First-principles data

crystal  symmetry  system  lab value  theory  remark  result
GaAlPAs  R3m, #160  -  -  PBEsol  doubtful  mean electronic dielectric constant ε_∞ 10.50; static refractive index n(0) averaged over directions 3.241
4H-SiC  P6_3mc, #186  -  hole mass 1 m_e (4H, 300 K)  PBEsol  -  harmonic average of the effective mass of holes over crystal directions 0.620 m0
SnCdS2  -  2D slab  -  PBEsol  -  electron effective mass 0.36 m0
Hf5CN4  R-3m, #166  -1% strain applied along the [0001] axis  -  PBEsol  -  cell length a 3.206 Å; unit-cell parameter c 38.62 Å; volumetric mass density 13.92 g/cc; avg. NN distance r_NN 2.245 Å; shortest C–X distance (X in the first shell) 2.253 Å; maximum distance from C to its first-shell neighbors 2.253 Å
Cu2OSe  P-4m2, #115  +0.8% (001) biaxial strain  -  PBE  -  cell volume per atom 16 Å^3/atom
KAg2PS4  I-42m  at 2 GPa  -  PBEsol  without LO-TO splitting  highest phonon wavenumber at q = 0 (without LO–TO splitting) 530 cm⁻¹
Ga2AlPAs2  I-4m2, #119  (001) biaxial strain, ε_∥ = +3%, ε_⊥ = 0  -  PET-MAD-S 1.6 (machine-learned potential)  -  energy relative to the unstrained structure 18.53 meV per atom; direction-averaged in-plane stress σ_ip (positive for tension) 4.271 GPa
InBeN  Cmce, #64  -  -  WC  -  density of states within about 0.4 eV of the Fermi energy 0.097 states/eV per atom